First-principles data

Within r²SCAN+U+rVV10, monoclinic NiCo2SnO6 (#7) is found to have a density ρ of 6.91 g/cm^3 and a signed distance to the hull of all other phases (positive above) of 113 meV/atom.
Within r2SCAN, triclinic BaCo2SnN2 (#2) (remark: the magnetic order is undecided) is found to have a net magnetization of 0.53 μB per atom.